DFT results

Formula  Symmetry  Case  Theory  Remark  Substitution energy [eV]
PtAg3  Pm-3m  Cu substituting for Ag, 1 in 24  HSE06  -  0.05
Sr2PtH4  I4/mmm, No. 139  Ag-for-Pt substitution (Ag_Pt), substituted fraction x = 1/5  PET-OMat-S (machine-learned potential)  -  1.22
In4Ga3Sb7  R3, No. 146  Te-for-Sb substitution (Te_Sb) (site 2 of 3), substituted fraction x = 1/14  r2SCAN  doubtful  -0.04
La6Ir2CoAu  R3, No. 146  Rh-for-Ir substitution (Rh_Ir) (next to 1 Au and 6 La), substituted fraction x = 1/6  HSE06  -  -0.05
Mo4S2Se3Te3  P1, No. 1  Cl-for-Te substitution (Cl_Te) (site 3 of 3), substituted fraction x = 1/6  r2SCAN+D3(BJ)  -  0.05
MgLa2Zn3Ga4  C222, No. 21  Si-for-Ga substitution (Si_Ga) (site 2 of 3), substituted fraction x = 1/12  r2SCAN+SOC  doubtful: it includes the strain energy of another functional's geometry  0.36
SrSeO3  Pnma  Fe substituting for Se, 1 in 8  WC  doubtful: it includes the strain energy of another functional's geometry  -0.27
Ti5Mo3C2N2  C2, No. 5  B-for-C substitution (B_C) (next to 3 Mo and 3 Ti), substituted fraction x = 1/6  LDA  doubtful: it includes the strain energy of another functional's geometry  0.57
polar orthorhombic zirconium oxide  -  Ba-for-Zr substitution (Ba_Zr), substituted fraction x = 1/16  PBEsol  doubtful: two programs disagree under PBEsol  7.22
α-Sn  Fd-3m  Li substituting for Sn, 1 in 32  PET-OMat-S (machine-learned potential)  -  0.58
MgRhSb  F-43m, No. 216  In-for-Mg substitution (In_Mg), substituted fraction x = 1/8  PET-MAD-S 1.6 (machine-learned potential)  -  0.10
V2Ir3Al  P4/mmm, No. 123  Cd-for-Al substitution (Cd_Al), substituted fraction x = 1/4  BEEF-vdW  doubtful  2.92
Sr3GeO5  I4/mcm, No. 140  In-for-Ge substitution (In_Ge), substituted fraction x = 1/4  r2SCAN  -  3.86
sodium potassium niobate (KNaNb2O6)  Pm, No. 6  Cl-for-O substitution (Cl_O) (site 1 of 6), substituted fraction x = 1/24  r2SCAN  doubtful  2.31
La5Pb3S  P63/mcm, No. 193  Ga-for-Pb substitution (Ga_Pb), substituted fraction x = 1/12  r2SCAN  -  0.86
Sr3Pd7In2  R-3m, No. 166  Ba-for-Sr substitution (Ba_Sr) (20-fold site), substituted fraction x = 1/12  PBEsol  -  0.17
ZrPdAs  P63/mmc, No. 194  Hf-for-Zr substitution (Hf_Zr) (site 1 of 2), substituted fraction x = 1/16  PET-OMat-S (machine-learned potential)  -  0.49
SrNbIr2Al  I-4m2  W substituting for Nb, 1 in 5  HSE06  doubtful: it includes the strain energy of another functional's geometry  1.21
G-phase MnAl12  -  Cd-for-Al substitution (Cd_Al), substituted fraction x = 1/24  r2SCAN+SOC  -  0.77
La2PoH4  R-3m, No. 166  I-for-Po substitution (I_Po), substituted fraction x = 1/4  r2SCAN  -  0.17
NbW2  Fd-3m, No. 227  Sc-for-Nb substitution (Sc_Nb), substituted fraction x = 1/8  r2SCAN  -  -0.78
Sn3Si5  I-42m  In substituting for Sn (site 2 of 2), 1 in 15  r2SCAN+SOC  doubtful  0.32
Hf3Ge2  P4/mbm, No. 127  Ni-for-Hf substitution (Ni_Hf) (4-fold site), substituted fraction x = 1/18  PBEsol  -  1.57
TaNi2Te3  -  Pd-for-Ni substitution (Pd_Ni) (9-fold site) in a sheet, substituted fraction x = 1/12  PBEsol  -  0.17